First-principles data

Compound  Symmetry  System  Functional  Remark  Result
fergusonite yttrium niobate  -  Lu_Nb defect, site fraction 1/4  r²SCAN  -  net spin magnetic moment per cell 2 μB; maximum local spin moment 0.583 μB
Au2RbAsS4  I222, No. 23  -  r²SCAN  -  lattice parameter a 6.228 Å; length of lattice vector b 8.115 Å; c-axis length 8.728 Å
WCa2O5  C2, No. 5  -  mBEEF  -  volume per atom 15.6 Å^3/atom
YbBO3  R-3c  Si substituting for B, 1 in 8  DSH  doubtful; 4f levels left out  theoretical largest Eg near the Fermi energy 4.146 eV